First-principles data

Crystal  Functional  Smallest bond length between F of the adsorbate and Ta of the surface [Å]
atomic F adsorbed on N-terminated ε-TaN(10-11)  rev-vdW-DF2  1.90